DFT results

Calculations on orthorhombic Cs11RbO3 (Pmn2_1) with r2SCAN+rVV10 yield an electrons per atom (filled shells, Cs 5p) of 5.9, a band centre from the Fermi level (filled shells, Cs 5p) of -10.47 eV, an electrons per atom (filled shells, Rb 4p) of 6.0, a band centre from the Fermi level (filled shells, Rb 4p) of -13.66 eV, an electrons per atom (filled shells, O 2p) of 5.4 and a band centre from the Fermi level (filled shells, O 2p) of -1.97 eV.
Calculations on orthorhombic LaRhCu4 (Cmmm) with r²SCAN yield an electrons per atom (filled shells, Cu 3d) of 9.7 and a band centre from the Fermi level (filled shells, Cu 3d) of -3.17 eV.